Crystal & Symmetry & Case & Method & Remark & Result \\
\hline
BeCdSSe & No. 156 & - & SCAN & - & hole effective mass (harmonic mean over directions) 0.436 m₀ \\
cubic antiperovskite Ca$_3$NSb & - & in the unit cell of Ca$_3$NBi & r2SCAN+rVV10 & - & hole effective mass (harmonic mean over directions) 0.207 m₀ \\
N$_2$NaTa & No. 166 & (11$\bar{2}$0) in-plane biaxial strain of -2.4%, no out-of-plane cell relaxation & DFT (r2SCAN) & - & hole effective mass (harmonic mean over directions) 0.360 m₀; E$_{strain}$ 16.96 meV per atom; mean in-plane stress σ$_∥$ (positive = tensile) -9.905 GPa \\
B$_6$P & No. 166 & +2.4% equibiaxial strain in (0001) & DFT (r2SCAN) & doubtful: the k-points may have missed a band edge, or a crossing of bands & hole effective mass (harmonic mean over directions) 0.650 m₀ \\
InGaN2 & P3m1 & +2.4% biaxial strain in the (0001) plane & LDA (VWN) & - & hole effective mass (harmonic mean over directions) 0.143 m₀ \\
rutile O$_2$Sn & - & -1.5% equibiaxial strain in (001) & PBEsol+SOC & - & hole effective mass (harmonic mean over directions) 1.353 m₀ \\
O$_8$P$_2$ScY & No. 119 & - & DFT (LDA) & - & hole effective mass (harmonic mean over directions) 2.474 m₀; modulus of rigidity (Hill average) 77.42 GPa; Hill-averaged Young's modulus 202.1 GPa; highest Γ-point phonon frequency of the simulation cell 1108 cm⁻¹; ν$_H$ 0.305; speed of sound (longitudinal, polycrystalline) 8.177 km s⁻¹ \\
O3-CoNaO$_2$ & No. 166 & +0.5% equibiaxial strain in (0001) & DFT-PBEsol & doubtful & hole effective mass (harmonic mean over directions) 4.835 m₀ \\
NaCl-type SSr & - & (001) in-plane biaxial strain of +3.6%, no out-of-plane cell relaxation & DFT-PBE & - & hole effective mass (harmonic mean over directions) 0.547 m₀ \\
BeZn2S3 & P3m1 & +1% biaxial strain in the (10-10) plane & DFT-PBEsol & - & hole effective mass (harmonic mean over directions) 0.449 m₀; E$_{strain}$ 1.553 meV per atom; mean in-plane stress σ$_∥$ (positive = tensile) 1.535 GPa \\
Ga2InP3 & P3m1 & - & DFT-PBE & - & hole effective mass (harmonic mean over directions) 0.172 m₀ \\
BiLi$_2$Na & No. 225 & - & DFT (r2SCAN) & - & hole effective mass (harmonic mean over directions) 0.175 m₀ \\